First-principles data

## Al4Pt2Ir2Sm3 in Immm
DFT-PBE results
bulk modulus K: 118 GPa

## Mo2WSi6 in I4/mmm
DFT-r2SCAN results
bulk modulus K: 225 GPa

## EuSb2TeO8 in C2
DFT-r2SCAN results
bulk modulus K: 101 GPa

## Fe2TaLiH6 in Fm-3m
DFT-r2SCAN results
bulk modulus K: 141 GPa

## barium metaplumbate (BaPbO3) in Imma
DFT-r2SCAN results
bulk modulus K: 117 GPa

## CaB3C in P4/mbm
DFT-r2SCAN results
bulk modulus K: 185 GPa

## Na2Cu2ZnTe3 in P63mc
DFT-r2SCAN results
bulk modulus K: 38 GPa

## BeB2Te4 in I-4, no spin
DFT-r2SCAN results
bulk modulus K: 58 GPa